Calculated properties

diamond cubic Si (Fd-3m)
functional: PW91
energy relative to the lonsdaleite phase: -11.74 meV atom⁻¹

β-tin Ge (I4$_1$/amd)
functional: PW91
remark: doubtful: it includes the strain energy of another functional's geometry
energy relative to the lonsdaleite phase: 224.5 meV atom⁻¹